* amorphous SiO2 with 2.1 OSiMe3 and 2.1 OH per nm², etch step (*O)3Si(OH) + HF(g) + HF(g) → (*O)2SiF(OH) + *OH + HF(g) (HF breaking the Si-O back bond, with a second HF as the proton's relay), at the Si that starts bonded to O at 1.60, O at 1.61, O at 1.62 and O at 1.65 Å, whose 1.60 Å bond breaks, 1.45 nm² cell: rev-vdW-DF2//r2SCAN+rVV10 (remark: not checked against measurements; a better way to the gas may need less; one patch of a glass that a learned potential made; one site of one small amorphous model) energy required to desorb the volatile reaction product 0.43 eV
* Si(100)-(2×1) with H-Si-Si-H surface dimers, reaction Si-H* + Sb(NMe2)3 → Si-Sb(NMe2)2* + HNMe2 (ligand exchange on a hydrogen-ended surface), 1.18 nm² cell: rev-vdW-DF2//r2SCAN+rVV10 (remark: not checked against measurements; includes a rearrangement after desorption) E_des (product) -0.11 eV